First-principles data

When a Si atom (in F3Si; bonded to 3 F, and to O of the surface) of reacted SiF4 (split into F3Si (on Hf and O) and F (on Hf)) on bare m-HfO$_{2}$(001) surface (at a coverage of 0.95/nm²) is calculated with PBEsol ΔSCF on r2SCAN+rVV10 geometries (remark: not checked against measurements; the surface is metastable, as it has a lower form; other products may be lower), the core-level Si 2p3/2 binding-energy shift (relative to Si bonded to 4 F in gaseous SiF4) is -1.56 eV.